DFT results

| Compound | Space group | System | Theory | Electronic density of states near the Fermi level (within about 0.4 eV) [states/eV per atom] |
|---|---|---|---|---|
| CaTi2Ga4 | I4/mmm | neutral interstitial gallium, 28-atom simulation cell | LDA | 0.695 |